{"compound": "a Ga dangling bond (backed by three N) with Mg in place of the Ga near the interface of SiO2 on the polar faces of GaN", "system": "0.7 Å into the GaN from interface 1, the Ga face, (0001), of GaN against SiO2", "method": "HISS", "remark": "one site in one model; shallow levels aren't counted", "equilibrium defect charge state across the full band gap of GaN [e]": 0.00}
{"compound": "nitrogen vacancy with an added oxygen atom near the interface of Al₂O₃ deposited on GaN(0001)", "system": "4.1 Å deep in GaN, interface 1, Ga-face (0001) GaN/Al₂O₃", "method": "HISS", "remark": "one site in one model; shallow levels aren't counted", "equilibrium defect charge state across the full band gap of GaN [e]": 1}